Simulation summary

amorphous In-Ga-Zn oxide (In:Ga:Zn = 1:3:2), O atom (bonded to 1 In, 2 Ga and 1 Zn; 3.66 Å from the defect) at interstitial H (charge +1; as a hydroxyl; nearest metals Ga at 2.4 Å, Zn at 2.5 Å, Zn at 2.8 Å, Zn at 2.9 Å and Zn at 2.9 Å) by LAK on r2SCAN geometries (remark: such values missed their lab check; a learned potential made the glass) -> quadrupole coupling C_Q of ¹⁷O 2.68 MHz
a-InGaO (In:Ga = 1:5), O atom (bonded to 3 Ga; 2.69 Å from the defect) at an O vacancy (charge 0; the missing O was bonded to 3 Ga; nearest metals Ga at 1.5 Å, Ga at 1.8 Å, Ga at 2.1 Å, Ga at 3.2 Å and Ga at 3.5 Å) by r²SCAN (remark: such values missed their lab check; a learned potential made the glass) -> quadrupole coupling C_Q of ¹⁷O 5.03 MHz, field-gradient asymmetry η 0.23
a-GaZnO (Ga:Zn = 2:1), O atom (bonded to 3 Ga; 2.40 Å from the defect) at an O vacancy (charge 0; the missing O was bonded to 3 Ga; nearest metals Ga at 1.4 Å, Ga at 1.6 Å, Ga at 2.3 Å, Ga at 3.4 Å and Zn at 3.4 Å) by LAK on r2SCAN geometries (remark: such values missed their lab check; a learned potential made the glass) -> quadrupole coupling C_Q of ¹⁷O 5.18 MHz
amorphous InGaZnO4 of low density (5.53 g/cm³), O atom (bonded to 1 Ga and 3 Zn; 2.65 Å from the defect) at interstitial H (charge -1; as H on metal; nearest metals Zn at 1.8 Å, In at 1.9 Å, Ga at 2.6 Å, Zn at 2.7 Å and Ga at 3.4 Å) by LAK on r2SCAN geometries (remark: such values missed their lab check; a learned potential made the glass; usually not the lowest form at this charge; the sign means little, as η is near 1) -> quadrupole coupling C_Q of ¹⁷O 1.41 MHz
non-crystalline In–Ga–Zn oxide with [In]:[Ga]:[Zn] = 2:1:2, O atom (bonded to 3 In; 3.70 Å from the defect) at interstitial H (charge -1; as a hydroxyl; nearest metals Zn at 2.6 Å, In at 2.7 Å, In at 2.7 Å, Zn at 2.9 Å and In at 2.9 Å) by HSE06 on r2SCAN geometries (remark: such values missed their lab check; a learned potential made the glass; it may ionize in a larger cell; metals trap two of the electrons, and in HSE06 such forms are almost never as stable as charge +1) -> quadrupole coupling C_Q of ¹⁷O 5.06 MHz
a-GaZnO (Ga:Zn = 1:1), O atom (bonded to 3 Ga; 3.28 Å from the defect) at an O vacancy (charge +2; the missing O was bonded to 1 Ga and 2 Zn; nearest metals Ga at 1.8 Å, Zn at 2.1 Å, Zn at 2.2 Å, Ga at 3.2 Å and Zn at 3.5 Å) by LAK on r2SCAN geometries (remark: such values missed their lab check; a learned potential made the glass) -> quadrupole coupling C_Q of ¹⁷O 3.83 MHz
non-crystalline In–Ga–Zn oxide with [In]:[Ga]:[Zn] = 4:2:3, O atom (bonded to 1 Ga and 2 Zn; 3.69 Å from the defect) at interstitial H (charge -1; as a hydroxyl; nearest metals Zn at 2.4 Å, Zn at 2.4 Å, Ga at 2.5 Å, Zn at 2.6 Å and Ga at 2.8 Å) by LAK on r2SCAN geometries (remark: such values missed their lab check; a learned potential made the glass; it may ionize in a larger cell; metals trap two of the electrons, and in HSE06 such forms are almost never as stable as charge +1) -> quadrupole coupling C_Q of ¹⁷O 3.68 MHz
amorphous In-Ga-Zn oxide (In:Ga:Zn = 1:1:2), O atom (bonded to 1 In, 1 Ga and 2 Zn; 2.84 Å from the defect) at an O vacancy (charge +2; the missing O was bonded to 1 In, 1 Ga and 2 Zn; nearest metals Zn at 2.4 Å, In at 2.5 Å, Zn at 2.7 Å, Zn at 2.9 Å and Ga at 3.0 Å) by HSE06 on r2SCAN geometries (remark: such values missed their lab check; a learned potential made the glass; includes a lasting rearrangement of the glass; the sign means little, as η is near 1) -> quadrupole coupling C_Q of ¹⁷O 3.65 MHz
a-InGaO (In:Ga = 1:1), O atom (bonded to 2 In and 1 Ga; 2.92 Å from the defect) at an O vacancy holding one H (charge -1; as H on metal; the missing O was bonded to 4 In; nearest metals In at 2.1 Å, In at 2.3 Å, In at 2.3 Å, In at 2.6 Å and Ga at 3.1 Å) by LAK on r2SCAN geometries (remark: such values missed their lab check; a learned potential made the glass; it may ionize in a larger cell; metals trap two of the electrons, and in HSE06 such forms are almost never as stable as charge +1; the sign means little, as η is near 1) -> quadrupole coupling C_Q of ¹⁷O -3.07 MHz
non-crystalline In–Ga–Zn oxide with [In]:[Ga]:[Zn] = 1:4:1, O atom (bonded to 2 In and 1 Ga; 2.65 Å from the defect) at an O vacancy (charge +2; the missing O was bonded to 1 In and 2 Ga; nearest metals In at 2.2 Å, Ga at 2.7 Å, Ga at 2.8 Å, In at 3.3 Å and Ga at 3.5 Å) by r²SCAN (remark: such values missed their lab check; a learned potential made the glass) -> quadrupole coupling C_Q of ¹⁷O 5.49 MHz, field-gradient asymmetry η 0.32
non-crystalline In–Ga–Zn oxide with [In]:[Ga]:[Zn] = 5:1:6, O atom (bonded to 2 In and 2 Zn; 3.11 Å from the defect) at interstitial H (charge +1; as a hydroxyl; nearest metals Zn at 2.4 Å, Zn at 2.6 Å, In at 2.7 Å, In at 2.9 Å and Zn at 3.0 Å) by HSE06 on r2SCAN geometries (remark: such values missed their lab check; a learned potential made the glass) -> quadrupole coupling C_Q of ¹⁷O -2.69 MHz
a-InZnO (In:Zn = 1:1), O atom (bonded to 3 In and 1 Zn at 1.96 to 2.32 Å), defect-free, melt-quenched sample 3 by r²SCAN (remark: such values missed their lab check; a learned potential made the glass) -> quadrupole coupling C_Q of ¹⁷O 3.06 MHz, field-gradient asymmetry η 0.35
non-crystalline In–Ga–Zn oxide with [In]:[Ga]:[Zn] = 2:2:1, O atom (bonded to 4 In at 2.05 to 2.33 Å), defect-free, melt-quenched sample 6 by r²SCAN (remark: such values missed their lab check; a learned potential made the glass) -> quadrupole coupling C_Q of ¹⁷O 2.24 MHz, field-gradient asymmetry η 0.54
non-crystalline In–Ga–Zn oxide with [In]:[Ga]:[Zn] = 2:1:1, O atom (bonded to 2 In and 2 Ga; 3.42 Å from the defect) at interstitial H (charge -1; as a hydroxyl; nearest metals In at 2.8 Å, In at 2.8 Å, In at 2.9 Å, In at 3.0 Å and In at 3.1 Å) by r²SCAN (remark: such values missed their lab check; a learned potential made the glass; it may ionize in a larger cell; metals trap two of the electrons, and in HSE06 such forms are almost never as stable as charge +1; includes a lasting rearrangement of the glass) -> quadrupole coupling C_Q of ¹⁷O -2.84 MHz, field-gradient asymmetry η 0.40
non-crystalline In–Ga–Zn oxide with [In]:[Ga]:[Zn] = 2:1:3, O atom (bonded to 3 In and 1 Ga; to 2 In and 1 Ga without the defect; 3.64 Å from the defect) at an O vacancy holding one H (charge -1; as H on metal; the missing O was bonded to 1 In, 2 Ga and 1 Zn; nearest metals Ga at 1.3 Å, In at 1.7 Å, Zn at 2.7 Å, Ga at 3.1 Å and Zn at 3.3 Å) by HSE06 on r2SCAN geometries (remark: such values missed their lab check; a learned potential made the glass; metals trap two of the electrons, and in HSE06 such forms are almost never as stable as charge +1) -> quadrupole coupling C_Q of ¹⁷O -2.68 MHz
non-crystalline In–Ga–Zn oxide with [In]:[Ga]:[Zn] = 3:1:1, O atom (bonded to 4 In; to 3 In and 1 Ga without the defect; 2.18 Å from the defect) at an O vacancy holding one H (charge -1; as H on metal; the missing O was bonded to 3 In and 1 Ga; nearest metals Ga at 1.4 Å, In at 2.0 Å, In at 2.5 Å, In at 3.6 Å and Ga at 3.9 Å) by LAK on r2SCAN geometries (remark: such values missed their lab check; a learned potential made the glass; metals trap two of the electrons, and in HSE06 such forms are almost never as stable as charge +1) -> quadrupole coupling C_Q of ¹⁷O 3.36 MHz
amorphous In-Ga-Zn oxide (In:Ga:Zn = 3:1:2), O atom (bonded to 2 In and 1 Zn; 2.95 Å from the defect) at interstitial H (charge -1; as H on metal; nearest metals Zn at 1.8 Å, In at 1.9 Å, Zn at 2.5 Å, In at 2.7 Å and Ga at 3.3 Å) by HSE06 on r2SCAN geometries (remark: such values missed their lab check; a learned potential made the glass; usually not the lowest form at this charge; includes a lasting rearrangement of the glass) -> quadrupole coupling C_Q of ¹⁷O 5.89 MHz
amorphous In-Ga oxide (In:Ga = 2:1), O atom (bonded to 1 In and 2 Ga; 2.82 Å from the defect) at interstitial H (charge +1; as a hydroxyl; nearest metals Ga at 2.5 Å, Ga at 2.6 Å, Ga at 2.6 Å, In at 2.8 Å and In at 2.9 Å) by r²SCAN (remark: such values missed their lab check; a learned potential made the glass) -> quadrupole coupling C_Q of ¹⁷O 4.55 MHz, field-gradient asymmetry η 0.41
a-InZnO (In:Zn = 1:3), O atom (bonded to 2 In and 2 Zn; 3.27 Å from the defect) at interstitial H (charge -1; as H on metal; nearest metals Zn at 1.7 Å, Zn at 1.7 Å, Zn at 2.9 Å, In at 2.9 Å and Zn at 3.1 Å) by HSE06 on r2SCAN geometries (remark: such values missed their lab check; a learned potential made the glass; usually not the lowest form at this charge) -> quadrupole coupling C_Q of ¹⁷O 3.23 MHz
non-crystalline In–Ga–Zn oxide with [In]:[Ga]:[Zn] = 10:1:1, O atom (bonded to 4 In; 2.88 Å from the defect) at interstitial H (charge +1; as a hydroxyl; nearest metals In at 2.6 Å, In at 2.7 Å, In at 2.8 Å, Ga at 3.0 Å and In at 3.2 Å) by HSE06 on r2SCAN geometries (remark: such values missed their lab check; a learned potential made the glass) -> quadrupole coupling C_Q of ¹⁷O 3.38 MHz
glassy Ga$_{2}$O$_{3}$, O atom (bonded to 3 Ga at 1.95 to 2.06 Å), defect-free, melt-quenched sample 3 by LAK on r2SCAN geometries (remark: such values missed their lab check; a learned potential made the glass) -> quadrupole coupling C_Q of ¹⁷O 3.60 MHz
amorphous In-Ga-Zn oxide (In:Ga:Zn = 1:1:4), O atom (bonded to 1 In and 3 Zn at 1.90 to 2.46 Å), defect-free, quenched sample 1 by HSE06 on r2SCAN geometries (remark: such values missed their lab check; a learned potential made the glass) -> quadrupole coupling C_Q of ¹⁷O 2.49 MHz
a-InZnO (In:Zn = 2:1), O atom (bonded to 2 In and 2 Zn; 3.99 Å from the defect) at an O vacancy (charge +2; the missing O was bonded to 3 In and 1 Zn; nearest metals Zn at 1.9 Å, In at 2.3 Å, In at 2.6 Å, In at 2.7 Å and In at 3.2 Å) by HSE06 on r2SCAN geometries (remark: such values missed their lab check; a learned potential made the glass) -> quadrupole coupling C_Q of ¹⁷O -2.27 MHz
non-crystalline In–Ga–Zn oxide with [In]:[Ga]:[Zn] = 1:3:6, O atom (bonded to 1 Ga and 3 Zn; 2.47 Å from the defect) at an O vacancy holding one H (charge -1; as H on metal; the missing O was bonded to 1 Ga and 3 Zn; nearest metals Zn at 1.4 Å, Zn at 1.4 Å, Zn at 1.6 Å, Zn at 3.4 Å and Zn at 3.4 Å) by LAK on r2SCAN geometries (remark: such values missed their lab check; a learned potential made the glass; metals trap two of the electrons, and in HSE06 such forms are almost never as stable as charge +1; the sign means little, as η is near 1) -> quadrupole coupling C_Q of ¹⁷O 3.77 MHz
glassy In$_{2}$O$_{3}$, O atom (bonded to 4 In; 3.31 Å from the defect) at interstitial H (charge +1; as a hydroxyl; nearest metals In at 2.5 Å, In at 2.5 Å, In at 2.6 Å, In at 2.7 Å and In at 2.8 Å) by HSE06 on r2SCAN geometries (remark: such values missed their lab check; a learned potential made the glass) -> quadrupole coupling C_Q of ¹⁷O -1.77 MHz
non-crystalline In–Ga–Zn oxide with [In]:[Ga]:[Zn] = 5:1:3, O atom (bonded to 3 In and 1 Zn at 1.95 to 2.33 Å), defect-free, melt-quenched sample 1 by r²SCAN (remark: such values missed their lab check; a learned potential made the glass) -> quadrupole coupling C_Q of ¹⁷O -2.67 MHz, field-gradient asymmetry η 0.47
amorphous In-Ga-Zn oxide (In:Ga:Zn = 2:3:1), O atom (bonded to 1 In and 2 Ga; 3.07 Å from the defect) at an O vacancy holding one H (charge -1; as H on metal; the missing O was bonded to 1 In, 2 Ga and 1 Zn; nearest metals Zn at 1.5 Å, Ga at 1.8 Å, Ga at 2.1 Å, Zn at 2.6 Å and In at 3.6 Å) by LAK on r2SCAN geometries (remark: such values missed their lab check; a learned potential made the glass; metals trap two of the electrons, and in HSE06 such forms are almost never as stable as charge +1) -> quadrupole coupling C_Q of ¹⁷O 4.94 MHz